Li2RbPS4 (I-42m) by PET-OMat-S (machine-learned potential) -> bulk modulus 28 GPa
ZrNi6Si4 (P-6m2) by BEEF-vdW -> energy of formation -0.65 eV/atom
CsTiO6Cl (P312) by PBEsol -> lowest optical phonon at the zone centre (negative if imaginary) 17.22 cm⁻¹, mean electronic relative permittivity 3.996, long-wavelength refractive index (mean over directions) 1.999
Ti4HfRu (P4/mmm) by PBEsol -> lowest optical phonon at the zone centre (negative if imaginary) 76.44 cm⁻¹, resistivity from phonons at 300 K (in the basal plane) 31.23 μΩ cm, resistivity from phonons at 300 K (along c) 84.21 μΩ cm, electron-phonon coupling constant λ 0.682, electrons' mean free path at 300 K 2.624 nm